{"formula": "HfTaVC2", "sg": "R3m", "case": "B substituting for C (next to 3 Ta and 3 V), 1 in 14", "xc": "TM", "electronic density of states near the Fermi level (within about 0.4 eV) [states/eV per atom]": 0.478}
{"formula": "GeSi5C5Sn", "sg": "Pm", "case": "bismuth substitutional on tin, 1 in 4", "xc": "r2SCAN+SOC", "electronic density of states near the Fermi level (within about 0.4 eV) [states/eV per atom]": 0.103}
{"formula": "VCa2O3", "sg": "Immm", "case": "nitrogen substitutional on oxygen (site 1 of 2), 1 in 24", "xc": "DD-r2SCANH", "theoretical widest band gap in the vicinity of the Fermi level [eV]": 2.489, "theoretical HOMO-LUMO gap [eV]": 2.489, "total spin moment per cell [Bohr magnetons]": 1, "maximum spin magnetic moment on a single atom [Bohr magnetons]": 2.426}
{"formula": "Mg3Cd3STe5", "sg": "P3m1", "case": "neutral Te vacancy (site 3 of 5), 48-atom cell, from the pure elements", "xc": "r2SCAN-L", "remark": "doubtful: it includes the strain energy of another functional's geometry", "defect formation enthalpy ΔH_f [eV]": 3.55}
{"formula": "In2IrLa (001)", "sg": "Cmcm", "case": "16.3 Å film", "xc": "GGA-PBEsol", "work function Φ [eV]": 3.89}
{"formula": "Co2LuGe2", "sg": "I4/mmm", "xc": "LDA", "electronic density of states near the Fermi level (within about 0.2 eV) [states/eV per atom]": 0.637}
{"formula": "fergusonite gadolinium orthotantalate", "sg": "C2/c", "xc": "GGA-PBEsol", "formation energy from the elements [eV atom⁻¹]": -3.30}
{"formula": "elpasolite-type AlNaCs2F6 (110)", "case": "6.1 Å film", "xc": "HSE06", "ionization potential (IP) [eV]": 8.26}
{"formula": "PtRu3Zr4Ge4", "sg": "Pm", "xc": "GGA-PBEsol", "volume [A^3/atom]": 16.5}
{"formula": "GaCoRuGe", "sg": "F-43m", "xc": "LDA", "remark": "doubtful: it includes the strain energy of another functional's geometry", "formation energy from the elements [eV atom⁻¹]": -0.26}
{"formula": "Cd4AsSe2I", "sg": "I-4", "xc": "rVV10", "remark": "doubtful: it includes the strain energy of another functional's geometry", "formation energy from the elements [eV atom⁻¹]": -0.46}
{"formula": "SnNiPtSc (110)", "sg": "F-43m", "case": "4.5 Å film", "xc": "r2SCAN+rVV10", "electronic density of states near the Fermi level (within about 0.2 eV) [states/eV per atom]": 0.707}
{"formula": "ReLa2LiO6 (010)", "sg": "P21/c", "case": "5.7 Å film", "xc": "SevenNet-l3i5 (machine-learned potential)", "surface formation energy [J/m^2]": 0.97}
{"formula": "ordered Sn1.5Si1.5N4", "sg": "C2", "case": "aluminum substitutional on silicon (site 2 of 2), 1 in 6", "xc": "BEEF-vdW", "total spin moment per cell [Bohr magnetons]": 0.999, "maximum spin magnetic moment on a single atom [Bohr magnetons]": 0.117}
{"formula": "Al6MoNb (010)", "sg": "C2/m", "case": "3.9 Å film", "xc": "PBEsol+DMFT", "largest paramagnetic-state d-shell local moment at long times [Bohr magnetons]": 0.285, "maximum short-time (τ = 0) d-shell moment [Bohr magnetons]": 1.776, "effective mass enhancement": 1.102}
{"formula": "Ti2Hf2C3N (11-20)", "sg": "R-3m", "case": "4.7 Å film", "xc": "GGA-PBEsol", "electronic density of states near the Fermi level (within about 0.2 eV) [states/eV per atom]": 0.428}